DFT results

Li₂YO₆I (R3̄, no. 148), (112̄0) surface, film thickness 10.3 Å | HSE06 hybrid DFT | nearest-neighbor distance averaged over all atoms: 1.880 Å | distance between the top and bottom atomic planes of the slab: 9.542 Å | shortest interatomic distance: 1.770 Å
YScRuAg (P4mm), (110) surface, 11.7 Å film | r2SCAN meta-GGA | nearest-neighbor distance averaged over all atoms: 2.770 Å | distance between the top and bottom atomic planes of the slab: 9.794 Å | shortest interatomic distance: 2.588 Å